Simulation summary

With r2SCAN-D4//ωB97X-D3(BJ), we obtain for the post-reaction complex for the gas-phase ligand metathesis Ta(CH3)3Cl2 + BH3 → TaH(CH3)2Cl2 + BH2CH3 (total electron spin 0) (remark: not checked against measurements) an enthalpy at 298 K relative to the separated reactants of -155.9 kJ/mol.

Calculations on the reaction Hf* + 4 Cl* + PMe3(g) → Hf vacancy + HfCl4(PMe3)(g) at a top Hf atom (originally bonded to 4 O and 3 Cl) on chlorinated monoclinic HfO2(-111), with 9.2 Cl per nm² (1.31 nm² cell) with ωB97M-V//r2SCAN+rVV10 (remark: not checked against measurements; includes the strain of a crowded layer; may include a rearrangement of the surface) yield an overall reaction energy per atom removed of 0.69 eV.

Calculations on a neutral N atom on Si's site in 4H-SiC(0001) with hydrogen surface termination (calculated in a cell of 0.98 square nanometers) with r2SCAN+rVV10 (remark: the dopant has lost some of that site's bonds) yield a mean length of the N atom's bonds to the host (in the fifth atomic layer) of 1.58 Å.

Calculations on the nearest metal to an H on metal at an O vacancy holding one H (charge +1) in amorphous 4:1:1 indium-gallium-zinc oxide with LAK ΔSCF on r2SCAN geometries (remark: not checked against measurements; a learned potential made the glass; some sites include a lasting rearrangement of the glass) yield a scatter (1σ) of the core-level In 3d binding-energy shift (over 8 sites where that is In) of 0.20 eV.